DFT results

hydroxylated m-ZrO2(-111) at a bridging OH coverage of 4.5 nm⁻², surface Zr atom (bonded to 7 O, and to F of the adsorbate; 1.2 Å below the adsorbate-free surface's top heavy atom) beside intact adsorbed hexafluorobutadiene, adsorbed at an areal density of 0.75/nm² by HSE06 ΔSCF on r²SCAN+rVV10 geometries (remark: its lab check passed, but had no case like this; its calibration, in a metal, may not carry over; less sure for a transition metal in a compound) → core-level Zr 3d5/2 binding energy (from the vacuum level of the adsorbate-free surface, calibrated to one measured line) 186.75 eV